Simulation summary

[GW (G0W0 from r²SCAN)] CaFeO2Cl (C2/m), neutral point defect Ca_Fe, 30-atom cell (remark: not the ground state): calculated widest gap in the density of states around EF = 1.037 eV, calculated gap between the highest occupied and lowest unoccupied levels = 1.037 eV
[hybrid DFT (HSE06)] ordered Mg0.5Cd0.5Se0.75Te0.25 (R3m): calculated widest gap in the density of states around EF = 1.394 eV, calculated gap between the highest occupied and lowest unoccupied levels = 1.394 eV
[DFT (r2SCAN)] MgCd5STe5 (P3m1), neutral point defect S_Te (site 3 of 5), 36-atom cell: calculated widest gap in the density of states around EF = 1.088 eV, calculated gap between the highest occupied and lowest unoccupied levels = 1.088 eV
[DFT (PBEsol)] ordered Ga0.2Al0.8P0.4As0.6 (I-4m2), neutral point defect Ga_Al (next to 2 As and 2 P), 50-atom cell: calculated widest gap in the density of states around EF = 1.364 eV, calculated gap between the highest occupied and lowest unoccupied levels = 1.364 eV